DFT results

PBEsol on HSE06 geometries gives substitutional Na on the Ga site (Na_Ga) in wurtzite GaN (charge +1, spin 3/2, about C3v symmetry, nucleus: Ga with 4 N at 1.91 to 1.96 Å, 3.35 Å from the atom with the most spin, mean of 3 alike) (remark: the isotropic part lacks core polarization) an isotropic ⁶⁹Ga hyperfine coupling a of -16.2 MHz and an axial ⁶⁹Ga hyperfine coupling b (A∥ = a + 2b) of 0.63 MHz.